Computed values

Q: What does r2SCAN with HSE06 band edges give for Mg on GaN(000-1) (remark: this method failed its lab check)?
A: The Schottky barrier Φn is 1.94 eV and the Schottky barrier Φp is 1.22 eV.
In experiments on Mg on GaN, the Schottky barrier for electrons is 0.77 eV (ion sputtered and annealed surface, XPS) and the Schottky barrier for holes is 1.92 eV (p-type, ion sputtered and annealed, XPS).

Q: What does r2SCAN with HSE06 band edges give for La₅Si₃ on a Si(111) substrate, with segregated Te (remark: this method failed its lab check)?
A: The Schottky barrier Φn is 0.39 eV and the Schottky barrier Φp is 0.72 eV.

Q: What does r2SCAN+rVV10 with HSE06 band edges give for YScO₃(110) covered by Zr(0001) (remark: this method failed a lab check: a barrier's change between two metals on one substrate)?
A: The Schottky barrier Φn is 1.90 eV and the Schottky barrier Φp is 4.40 eV.

Q: What does r2SCAN with HSE06 band edges give for WB on an InGaP₂(001) substrate (remark: this method failed its lab check)?
A: The Schottky barrier Φn is 0.89 eV and the Schottky barrier Φp is 0.84 eV.

Task: estimate the r2SCAN+rVV10 with HSE06 band edges result for MgF₂(110) covered by CoSi₂(110) (remark: this method failed a lab check: a barrier's change between two metals on one substrate).
Answer: Schottky barrier Φn 3.09 eV and Schottky barrier Φp 6.54 eV

Task: estimate the r2SCAN with HSE06 band edges result for HfGe on diamond(111) (remark: this method failed its lab check).
Answer: Schottky barrier Φn 4.03 eV and Schottky barrier Φp 1.27 eV

Task: estimate the r2SCAN+rVV10 with HSE06 band edges result for Zn₂PN₃(100) covered by HfB₂(0001) (remark: this method failed a lab check: a barrier's change between two metals on one substrate).
Answer: Schottky barrier Φn 1.49 eV and Schottky barrier Φp 2.72 eV

Task: estimate the r2SCAN+rVV10 with HSE06 band edges result for monolayer Sb2Te3 on TaN(110) (remark: the sheet didn't stay whole; this method failed a lab check: a barrier's change between two contacts, against spectra).
Answer: Schottky barrier Φn 0.076 eV and Schottky barrier Φp 0.658 eV

Q: What does r2SCAN+rVV10 with HSE06 band edges give for ML HfSe₂ on a Cu(111) electrode (remark: this method failed a lab check: a barrier's change between two contacts, against spectra)?
A: The Schottky barrier Φn is 0.171 eV and the Schottky barrier Φp is 0.965 eV.

Task: estimate the r2SCAN+rVV10 with HSE06 band edges result for InSe(0001) (P6₃/mmc) covered by NiB(010) (remark: this method failed a lab check: a barrier's change between two metals on one substrate).
Answer: Schottky barrier Φn 0.03 eV and Schottky barrier Φp 1.09 eV

Task: estimate the r2SCAN with HSE06 band edges result for NiSi on a Si(110) substrate, with segregated C (remark: this method failed its lab check).
Answer: Schottky barrier Φn 0.51 eV and Schottky barrier Φp 0.61 eV

Task: estimate the r2SCAN with hybrid band edges result for the GaN–a-Y₀.₆Hf₀.₄O₁.₇ interface (remark: a learned potential made the glass; this method failed a lab check: barrier for electrons).
Answer: conduction band offset (CBO, Y₀.₆Hf₀.₄O₁.₇ relative to GaN) 1.695 eV